{"compound": "Ge2MnSe4", "space_group": "C2/m", "system": "uud state", "method": "optB86b-vdW", "largest spin moment on one atom [μB]": 3.140}